Computed values

When amorphous Al51Ta49 oxide is calculated with r2SCAN+rVV10 (remark: a learned potential made the glass), the gravimetric density is 5.837 g/cc, the tensile modulus is 108 GPa, the average cation CN is 5.09, the mean bond length ⟨d⟩ is 1.893 angstrom and the formation energy is -3.09 eV/atom. We ran r2SCAN+rVV10 on melt-quenched amorphous silicon boron oxynitride (B/(Si+B) = 0.4, N/(N+O) = 0.46) (remark: a learned potential made the glass) and found that its gravimetric density is 2.335 g/cc, its tensile modulus is 107 GPa, its average cation CN is 3.54, its mean bond length ⟨d⟩ is 1.595 angstrom and its formation energy is -1.88 eV/atom. We ran r²SCAN on a-Co-Fe-Ta (40 at.% Fe and 10 at.% Ta, balance Co) (remark: a learned potential made the glass) and found that its gravimetric density is 9.618 g/cc, its CN_avg is 12.7, its mean bond length ⟨d⟩ is 2.593 angstrom and its formation energy is 0.0590 eV/atom. We ran r2SCAN+rVV10 on amorphous La88Si12 oxynitride with 34% N (remark: a learned potential made the glass) and found that its gravimetric density is 6.066 g/cc, its tensile modulus is 78.0 GPa, its average cation CN is 5.85, its mean bond length ⟨d⟩ is 2.426 angstrom and its formation energy is -2.82 eV/atom. When a-Co$_{0.57}$B$_{0.22}$Fe$_{0.12}$P$_{0.09}$ is calculated with r²SCAN (remark: a learned potential made the glass), the gravimetric density is 7.739 g/cc, the CN_avg is 11.7, the mean bond length ⟨d⟩ is 2.388 angstrom and the formation energy is -0.0762 eV/atom. When melt-quenched amorphous Sb$_{0.49}$Te$_{0.29}$Se$_{0.22}$ is calculated with r2SCAN+rVV10 (remark: a learned potential made the glass), the gravimetric density is 5.743 g/cc, the tensile modulus is 21.8 GPa, the CN_avg is 2.74, the mean bond length ⟨d⟩ is 2.823 angstrom and the formation energy is -0.0450 eV/atom. We ran r2SCAN+rVV10 on melt-quenched amorphous Zr$_{0.52}$Hf$_{0.39}$Si$_{0.09}$O$_{2}$ (remark: a learned potential made the glass) and found that its gravimetric density is 6.825 g/cc, its tensile modulus is 135 GPa, its average cation CN is 6.23, its mean bond length ⟨d⟩ is 2.092 angstrom and its formation energy is -3.62 eV/atom. When melt-quenched amorphous Se$_{0.64}$Ge$_{0.28}$Ga$_{0.08}$ is calculated with r2SCAN+rVV10 (remark: a learned potential made the glass), the gravimetric density is 4.311 g/cc, the tensile modulus is 20.6 GPa, the CN_avg is 2.79, the mean bond length ⟨d⟩ is 2.394 angstrom and the formation energy is -0.275 eV/atom. When amorphous Al33Ti30Hf26Ta11 oxide is calculated with r2SCAN+rVV10 (remark: a learned potential made the glass), the gravimetric density is 5.910 g/cc, the tensile modulus is 135 GPa, the average cation CN is 5.54, the mean bond length ⟨d⟩ is 1.958 angstrom and the formation energy is -3.34 eV/atom. When melt-quenched amorphous silicon yttrium oxynitride (Y/(Si+Y) = 0.2, N/(N+O) = 0.45) is calculated with r2SCAN+rVV10 (remark: a learned potential made the glass), the gravimetric density is 3.338 g/cc, the tensile modulus is 132 GPa, the average cation CN is 4.42, the mean bond length ⟨d⟩ is 1.878 angstrom and the formation energy is -2.21 eV/atom. We ran a learned potential on melt-quenched amorphous Te$_{0.435}$Ge$_{0.18}$Si$_{0.16}$As$_{0.13}$Se$_{0.095}$ and found that its specific mass is 4.604 g/cc, its atomic density is 30.71 atoms/nm³ and its ⟨CN⟩ is 2.839. When melt-quenched amorphous As$_{0.27}$Ge$_{0.27}$S$_{0.26}$Se$_{0.2}$ is calculated with r2SCAN+rVV10 (remark: a learned potential made the glass), the gravimetric density is 4.001 g/cc, the tensile modulus is 24.8 GPa, the CN_avg is 2.80, the mean bond length ⟨d⟩ is 2.374 angstrom and the formation energy is -0.116 eV/atom.